DFT results

CaAs (P63/mmc), started as NiAs type by PET-MAD-S 1.6 (machine-learned potential) → E_f -0.95 eV atom⁻¹
CsZn4N2As (P4/mmm) by DFT (PBEsol) → R at 589 nm 35.90 %, refractive index at 589 nm 3.831, extinction coefficient at 589 nm 0.751, refractive index at 193 nm 1.385, extinction coefficient at 193 nm 1.577
Mn5CoNi (R3m), +2% biaxial strain in the (0001) plane, other dimensions held by r²SCAN+rVV10 → density of states within about 0.2 eV of the Fermi energy 1.393 states/eV per atom, energy difference ΔE with respect to the unstrained lattice 17.99 meV/atom, mean in-plane stress (negative in compression) 13.19 GPa
AlBiB2O6 (C2) by DFT (PBEsol) → lattice parameter a 7.323 Å, cell parameter along the b axis 5.727 Å, c 6.981 Å, mass per unit volume 4.167 g cm⁻³, average distance from each atom to its closest neighbor 1.481 Å, conventional unit-cell parameter β 105.8 deg
La9Co2NiBi3 (P-3m1), +2.4% uniaxial strain along [1-100] by DFT (r2SCAN) → lattice parameter a 7.665 Å, c 9.312 Å, mass per unit volume 7.356 g cm⁻³, average distance from each atom to its closest neighbor 2.793 Å, minimum first-shell coordination distance d_min of Co 2.558 Å, longest Co–neighbour distance in the first coordination sphere 2.869 Å
CrPdS4 (P2/m) by DFT (r2SCAN) (remark: doubtful: it includes the strain energy of another functional's geometry) → E_f -0.48 eV atom⁻¹
Zn2GePbP4 (I-4) by DFT (r2SCAN) → E_f -0.17 eV atom⁻¹
Ga4Ni2LuEr (Amm2) by DFT (r2SCAN) → density of states within about 0.2 eV of the Fermi energy 0.571 states/eV per atom, spin polarization near E_F -41.25 %, max. atomic spin moment m_s 2.915 Bohr magnetons
BiCaAsO6 (P312) by RPA@r²SCAN → E_f -1.73 eV atom⁻¹
PtCa8 (Fm-3m) by TPSS (remark: doubtful) → density of states within about 0.2 eV of the Fermi energy 0.938 states/eV per atom
Ba2Fe2OSe2Br2 (I4/mmm) by CHGNet 0.3.0 (machine-learned potential) → volume per atom 24.1 Å³/atom
NbInS3 (P21/m), using the AuNbS3 cell parameters by r²SCAN+D3(BJ) → density of states within about 0.2 eV of the Fermi energy 0.305 states/eV per atom